Crystal  Symmetry  Theory  Result  experiment
SbTe5  P-3m1  r²SCAN+rVV10  volumetric mass density 6.67 g cm⁻³; atomisation energy per atom 2.54 eV atom⁻¹; density of states at the Fermi energy 0.674 per eV per atom  -
Cr4Ta2Si5  Ibam  r2SCAN  volumetric mass density 8.27 g cm⁻³; energy relative to competing phases -12 meV atom⁻¹; atomisation energy per atom 5.22 eV atom⁻¹; density of states at the Fermi energy 0.52 per eV per atom  -
Hg  P6/mmm  r²SCAN+rVV10  volumetric mass density 13.28 g cm⁻³; atomisation energy per atom 0.75 eV atom⁻¹; density of states at the Fermi energy 0.275 per eV per atom  Hg (solid, R-3m): density 14.193 g/cm³ (234.35 K), cohesive energy 68 kJ/mol
Mn2CoGeTe2  P63/mmc  r2SCAN  volumetric mass density 6.50 g cm⁻³; atomisation energy per atom 3.59 eV atom⁻¹; density of states at the Fermi energy 0.602 per eV per atom  -